Lu2ZrO5, (001) film, about 11 Å thick (on the ordered crystal's own axes), with Sc for the outermost Lu / PBEsol / ionization energy: 5.19 eV
ordered InP0.25As0.75 (Cm, no. 8), (0 1 0) surface, 10.7 Å thick film / r2SCAN / ionization energy: 5.16 eV
Au2BrCs3 (P4/mmm, no. 123), (1 1 0) surface, 8.9 Å thick film / HSE06 / ionization energy: 4.20 eV
CdInPSe (R3m, no. 160), (11-20) surface, 10.5 Å thick film / r2SCAN+D4 / ionization energy: 5.68 eV
BaVF6 (R-3m), (11-20) surface, 3.7 Å film / HISS / ionization energy: 9.33 eV
AsCsPb (R3m, no. 160), (0 1 0) surface, 15.3 Å thick film / r2SCAN+rVV10 / ionization energy: 3.02 eV
K2NaNbSe4 (I-42m, no. 121), (1 0 0) surface, 8.0 Å thick film / HISS (remark: doubtful: the cells may differ in a second way, such as a distortion that only some of them made, so their differences needn't come from the stated change) / ionization energy: 6.60 eV
ordered InP0.5Sb0.5 (C2, no. 5), (1 0 0) surface, 4.4 Å thick film / PBEsol / ionization energy: 5.08 eV